Computed values

K3MnCl5 (I4/mcm, #140), FM state; DFT-LDA; calculated band gap: 2.31 eV
N-niobium(V) oxide (C2/m, #12), -2% (001) biaxial strain; r2SCAN+SOC; calculated smallest direct gap: 2.767 eV; vs experimental value: unstrained Nb2O5 (orthorhombic, Pbam): band gap 3.5 eV
Hf2Zr2C2SeS (P3m1, #156), P3m1 ordered phase, 37% dissimilar pairs; DFT (PBEsol); density of states within about 0.4 eV of the Fermi level: 0.201 states/eV per atom; energy relative to the P-6m2 order with 32% unlike pairs: 0.467 meV/atom
bismuth diselenide (P-1, #2), under an applied pressure of 2 GPa; GAM; calculated smallest direct gap: 0.391 eV
LuSF (R-3m, #166); DFT (PBEsol) (remark: without LO-TO splitting); highest zone-center phonon frequency: 460 cm-1
YAlTa2O8 (P2, #3); DFT (PBEsol); hole mass (harmonic mean over directions): 1.919 m_e; median energy of the optical transitions: 8.257 eV
Pt2NiPdTe8 (P-1, #2); r2SCAN meta-GGA; density of states within about 0.4 eV of the Fermi level: 0.429 states/eV per atom
PbCd2Te3 (C2/c, #15); PET-OMAD-S (machine-learned potential); shear modulus (Hill average): 20.73 GPa; Young's modulus (Hill average): 54.27 GPa; Poisson's ratio (Hill average): 0.309; longitudinal speed of sound in a polycrystal: 3.101 km/s; transverse speed of sound in a polycrystal: 1.630 km/s; elastic Debye temperature: 176.8 K
Ba3Sb2P4 (C2/c, #15); SevenNet-0 (machine-learned potential) (remark: doubtful: it relaxed to a cell whose proportions differ from the given one's by over 8%); volume: 31.1 Å³/atom
HfNbMo2N4 (P-3m1, #164), P-3m1 ordered phase, 0% dissimilar pairs; OFR2 (remark: doubtful: it includes the strain energy of another functional's geometry); energy relative to the P3m1 order: -3.643 meV/atom
Sc3ZnS (Cmcm, #63); r2SCAN meta-GGA; formation energy: -1.04 eV/atom
CoCuBi (F-43m, #216); r2SCAN meta-GGA; formation energy: 0.69 eV/atom